When ZrNiRuGa [F-43m] is calculated with DFT-r2SCAN, the universal anisotropic index is 1.9.
When Ba₂Cu₃As₄ [Ibam] is calculated with DFT-r2SCAN, the universal anisotropic index is 0.21.
We ran DFT-r2SCAN on Sr₂Ni₄InAs₃ [P-4m2] and found that its universal anisotropic index is 0.11.
When Zr₄AuInC₂ [P-6m2] is calculated with DFT-r2SCAN, the universal anisotropic index is 0.96.
When Sc4MgAgIn2 [R-3m] is calculated with DFT-r2SCAN, the universal anisotropic index is 2.0.
We ran r2SCAN+rVV10 on BaSrNiRh [R3m] and found that its universal anisotropic index is 18.
When Ni₂MnAl [I4/mmm] is calculated with DFT-r2SCAN, the universal anisotropic index is 3.8.
When Zr₃NiCu₂ [Cmmm] is calculated with DFT-r2SCAN, the universal anisotropic index is 0.12.
We ran DFT-r2SCAN on Pd₆In₂B [P4/mmm] and found that its universal anisotropic index is 1.9.
When Ni₆GeTe₂ [I4mm] is calculated with DFT-r2SCAN, the universal anisotropic index is 0.94.
When Pd7Ag [Fm-3m] is calculated with DFT-r2SCAN, the universal anisotropic index is 1.2.